Simulation summary

AgInTeS (I212121)
functional: HSE
theoretical direct band gap: 1.20 eV
theoretical E_g (with SOC): 1.06 eV